ωB97X-D3(BJ) predicts that gaseous RhCp(CO)(NMe3)⁺ (doublet, cation of: carbonyl(cyclopentadienyl)(trimethylamine)rhodium) has a zero point energy (ZPE) of 5.945 eV.
ωB97X-D3(BJ) gives gaseous WF2Cl2 (name: dichlorodifluorotungsten) a zero point energy (ZPE) of 0.168 eV, a lowest harmonic vibrational frequency of 74 cm⁻¹ and a largest harmonic wavenumber of 693 cm⁻¹.
ωB97X-D3(BJ) gives gaseous ZrCl2(OMe)2 (name: dichlorodimethoxozirconium) a zero point energy (ZPE) of 2.343 eV.
ωB97X-D3(BJ) gives gaseous ReMe3 (name: trimethylrhenium) a zero point energy (ZPE) of 2.835 eV.
ωB97X-D3(BJ) predicts that gaseous ZnMe2(thf)⁺ (doublet, cation of: dimethyl(tetrahydrofuran)zinc) has a zero point energy (ZPE) of 5.147 eV.
ωB97X-D3(BJ) gives gaseous GeH4 (name: germane) a zero point energy (ZPE) of 0.819 eV, a lowest harmonic vibrational frequency of 844 cm⁻¹ and a largest harmonic wavenumber of 2203 cm⁻¹.
ωB97X-D3(BJ) gives gaseous Rh(Me-amd)2⁻ (singlet, anion of: bis(N,N'-dimethylacetamidinato)rhodium) a zero point energy (ZPE) of 7.084 eV.
ωB97X-D3(BJ) predicts that gaseous CHFClI⁻ (doublet, in loosely held pieces, anion of: chlorofluoroiodomethane) has a zero point energy (ZPE) of 0.486 eV, a lowest harmonic vibrational frequency of 39 cm⁻¹ and a largest harmonic wavenumber of 3059 cm⁻¹.
ωB97X-D3(BJ) predicts that gaseous AuMe2(PMe3)⁻ (singlet, in loosely held pieces, anion of: dimethyl(trimethylphosphine)gold) has a zero point energy (ZPE) of 5.007 eV.
ωB97X-D3(BJ) gives gaseous SnH3Et⁺ (doublet, in loosely held pieces, cation of: ethyltrihydridotin) a zero point energy (ZPE) of 2.287 eV.
ωB97X-D3(BJ) gives gaseous InH2(NH2)⁺ (doublet, cation of: amidodihydridoindium) a zero point energy (ZPE) of 0.975 eV, a lowest harmonic vibrational frequency of 61 cm⁻¹ and a largest harmonic wavenumber of 3541 cm⁻¹.
ωB97X-D3(BJ) predicts that gaseous TaOCl2⁺ (singlet, cation of: dichlorooxotantalum) has a zero point energy (ZPE) of 0.161 eV.